{"formula": "a free-standing (001) film of 6 cation layers cut from θ (C2/m) Al2O3", "case": "indexed on a 11.8 × 2.9 × 5.6 Å cell, 2×1 cell, with 1 NH3 taken up on each face per 34 Å² cell", "xc": "r2SCAN+rVV10", "remark": "not checked against measurements", "surface stress f along the 5.81 Å cell axis (f > 0 for tension) [N/m]": 2.59, "surface stress perpendicular to the 5.81 Å cell edge (tensile positive) [N/m]": -2.52, "abs. shear surface stress (along the 5.81 Å cell axis) [N/m]": 0.02}